DFT results

crystal	symmetry	system	method	remark	result
KLaTi2O6	C2/m	-	SevenNet-l3i5+D3(BJ) (machine-learned potential)	-	enthalpy of formation -3.03 eV atom⁻¹
AgNCO	P-1	-	HSE06+D3	-	E − E(Cmcm ordering) 27.68 meV/atom
C10H6Cl2N2S2	P-1	pressure: 2 GPa	optB88-vdW	-	direction-averaged hole mass mh (harmonic mean) 4.209 mₑ
NaSrSbCl6	P312	-	PBEsol	-	average electron effective mass 1.13 mₑ
RuCo2PdNi4	P-4m2	-	r2SCAN	doubtful	cell volume per atom 11.8 Å3/atom
PtN2O2	R-3m	uniaxially strained by +2.4% along [1-100], zero transverse strain	HSE06+D3(BJ)	-	calculated band gap 2.99 eV
NiAgCu6	P2/m	at 2.5 GPa	HSE06	-	cell volume per atom 12.3 Å3/atom
CoNi6Cu5	Immm	-	r2SCAN	-	cell volume per atom 10.9 Å3/atom
Co2NiPt3	P3m1	-	EAM (force field)	-	Voigt–Reuss–Hill shear modulus 59.61 GPa; Young's modulus E in the Hill approximation 164.2 GPa; elastic modulus C11 318.0 GPa; elastic modulus C12 205.9 GPa; elastic modulus C13 168.3 GPa; elastic modulus C33 293.1 GPa
Cd7Se6Te	C2/m	-	PBEsol	-	density of states N(E) averaged over approximately EF ± 0.4 eV 0.263 states/eV per atom
YGaCO	P63mc	-	r2SCAN	-	cell volume per atom 13.7 Å3/atom
Fe5Ni3	Cmmm	-	MACE-MPA-0 (machine-learned potential)	-	lowest zone-center optical phonon frequency (negative if imaginary) 120.9 cm⁻¹